Computed values

orthorhombic In3AlAs2Sb2 (space group Pmm2) by PET-OMAD-S (machine-learned potential) (remark: without LO-TO splitting) → highest zone-center phonon frequency 317 cm-1
TiMo (space group Imma) by GGA-PBEsol (remark: without LO-TO splitting) → highest zone-center phonon frequency 272 cm-1
cubic WMo2Cr (space group F-43m), (001) biaxial strain, ε = -0.75% by DFT-LDA (remark: without LO-TO splitting) → highest zone-center phonon frequency 268 cm-1
monoclinic In3GaSe3S (space group Cm), at 4 GPa by rVV10 (remark: without LO-TO splitting) → highest zone-center phonon frequency 285 cm-1
monoclinic BeP (space group C2/m) by GGA-PBEsol (remark: without LO-TO splitting) → highest zone-center phonon frequency 658 cm-1
trigonal ScInAl2O6 (space group P-3m1), at 8 GPa by r²SCAN (remark: without LO-TO splitting) → highest zone-center phonon frequency 840 cm-1
tetragonal AgCuAl4 (space group P4/mmm) by r²SCAN (remark: without LO-TO splitting) → highest zone-center phonon frequency 317 cm-1
monoclinic Ti3NbAl4 (space group C2) by GGA-PBEsol (remark: without LO-TO splitting) → highest zone-center phonon frequency 383 cm-1